## Al on the Si sublattice at the (101) twin in C54 TiSi2, solute coverage 2.49 nm⁻², axes a < b < c
r²SCAN results
d_min(Al-Si): 2.55 Å
d_min(Al-Ti): 2.62 Å
Bader-analysis charge state of the aluminum solute (negative = electrons gained): 1.13 e
segregation-induced normal expansion of the grain boundary, relative to the undecorated boundary: 0.03 Å